DFT results

With ωB97X-D3(BJ), we obtain for gaseous GaMe3(thf)⁺ (doublet, cation of: trimethyl(tetrahydrofuran)gallium) a minimum center–ligand bond length r(Ga–C) of 1.941 angstrom, a maximum centre-to-ligand Ga–C distance of 2.412 angstrom, a Ga–O distance of 1.988 angstrom, a θ_min(C–Ga–C) of 98 degrees, a widest angle at gallium between two Ga–C bonds of 144 degrees and a smallest C–Ga–O bond angle of 94 degrees.